Simulation summary

[PET-OMAD-S (machine-learned potential)] LiZrPdGa (space group F-43m, #216): polycrystalline shear modulus in the Voigt-Reuss-Hill approximation = 44.62 GPa, isotropic Young's modulus in the Voigt–Reuss–Hill (VRH) scheme = 118.7 GPa, elastic constant C11 = 144.4 GPa, elastic constant C12 = 102.3 GPa, elastic constant C44 = 73.31 GPa, νH = 0.330
[r2SCAN meta-GGA] Na2SrGeI6 (space group R3, #146), on the lattice of Na2SrSnI6: mean NN distance = 3.122 angstrom, mean bond length between the Ge site and its 6 nearest neighbours = 3.068 angstrom
[vdW-DF-cx] Sr2CdCu (space group R3m, #160): ρ0λ within the basal plane = 16.11 10⁻¹⁶ Ω m², product of resistivity and electron mean free path along the c direction = 19.67 10⁻¹⁶ Ω m²
[DFT (PBEsol)] ordered InP0.25As0.75 (space group P-4m2, #115) (remark: without LO-TO splitting): maximum zone-center phonon frequency (no LO-TO splitting) = 298 1/cm
[PBE0] wurtzite AlN (space group P63mc, #186), -1.5% biaxial strain in the (11-20) plane: calculated bandgap energy = 6.46 eV [measured: unstrained AlN (adamantine, P63mc): band gap 6.2 eV (300 K)]
[r2SCAN meta-GGA] CdSiF6 (space group R-3, #148): lowest Γ-point phonon frequency excluding acoustic modes (imaginary reported as negative) = 121.1 1/cm, average electronic part of the relative permittivity = 2.109, static refractive index n(0) averaged over directions = 1.452, birefringence Δn (ne − no) = 0.008
[HSEsol] SrYAuS3 (space group Cmcm, #63): calculated bandgap energy = 2.49 eV
[HSE06 hybrid DFT] MoSi2C3 (space group Imm2, #44) (remark: without LO-TO splitting): maximum zone-center phonon frequency (no LO-TO splitting) = 816 1/cm
[PBEsol+DMFT] Zn3CoN (space group P4/mmm, #123), +2% uniaxial strain along [001]: maximum PM-phase persistent d-shell moment = 0.467 Bohr magnetons, highest instantaneous on-site magnetic moment of the d electrons = 1.447 Bohr magnetons, quasiparticle mass enhancement = 1.759
[DFT (PBEsol)] FeTe (space group P63/mmc, #194): magnetic moment per atom = 0.73 μB per atom
[WC] IrPdCuAl (space group F-43m, #216): density of states within about 0.2 eV of the Fermi energy = 0.378 states/eV per atom, average band velocity magnitude at EF = 5.379 10⁵ m/s
[evGW0@r2SCAN] LiCdPO4 (space group I-4, #82): calculated bandgap energy = 6.29 eV